With BLYP, we obtain for Hf2GeN4 (Imma) (remark: doubtful: it includes the strain energy of another functional's geometry) an enthalpy of mixing ΔH_mix from the Fd-3m end members Ge3N4 and Hf3N4 of 147.0 meV/atom. Calculations on HfGe2N4 (Fd-3m) with PET-OMat-S+D3(BJ) (machine-learned potential) yield an enthalpy of mixing ΔH_mix from the Fd-3m end members Ge3N4 and Hf3N4 of 180.1 meV/atom.